Calculated properties

Within r2SCAN, an H atom (neighbours Zn at 1.78 Å (which has 3 O); nearest O at 2.42 and 2.65 Å; H at 2.17 Å) with the most spin in its sphere at an O vacancy holding two H (charge +1; as two H on metals; the missing O was bonded to 1 In and 3 Zn; nearest metals Zn at 1.8 Å, In at 2.0 Å, Zn at 2.1 Å, Zn at 3.0 Å and Zn at 3.1 Å) in amorphous InGaZnO4 of low density (4.75 g/cm³) (remark: a learned potential made the glass; the structure isn't a minimum in HSE06; this form is never the stable one in HSE06) is found to have an isotropic ¹H hyperfine coupling of 1059 MHz, a principal ¹H hyperfine value (smallest in size) of 1056 MHz, a principal ¹H hyperfine value (middle in size) of 1058 MHz and a principal ¹H hyperfine value (largest in size) of 1062 MHz.